Calculated properties

r²SCAN, quasi-harmonic to first order gives SrZn2Ge2O7 [Cmcm] an α_c (300 K, r²SCAN) of 8.2 ×10⁻⁶ K⁻¹.

r²SCAN, quasi-harmonic to first order gives CaCd3Ge4P8 [P-4, no. 81] an α_c (300 K, r²SCAN) of -8.3 ×10⁻⁶ K⁻¹.

r²SCAN, quasi-harmonic to first order predicts that TmIr3B2 [P6/mmm, no. 191] has an α_c (300 K, r²SCAN) of 15.9 ×10⁻⁶ K⁻¹.